DFT results

Compound; Case; Theory; Remark; Result
c-BN; manganese on the boron site, charge +1, spin 1/2, about D2d symmetry; DD-PBE0 on HSE06 geometries; -; "net spin magnetization summed over all B sites 0.07 electrons; net spin magnetization summed over all Mn sites 1.03 electrons; net spin magnetization summed over all N sites -0.10 electrons"
4H-SiC; complex of boron on the carbon site and an interstitial fluorine atom, 4H polytype, charge -1, spin 1/2, on the quasi-cubic site of C, about Cs symmetry; DFT-HSE06; this charge is never the stable one; "net spin magnetization summed over all B sites 0.41 electrons; net spin magnetization summed over all C sites 0.22 electrons; net spin magnetization summed over all F sites 0.11 electrons; net spin magnetization summed over all Si sites 0.26 electrons"